Task: estimate the r2SCAN result for BePt₂Si (Pmn2₁).
Answer: formation energy -0.67 eV/atom

Task: estimate the r²SCAN+rVV10 result for CaGeTe₂ (Pm).
Answer: shear modulus 19 GPa and E-modulus 49 GPa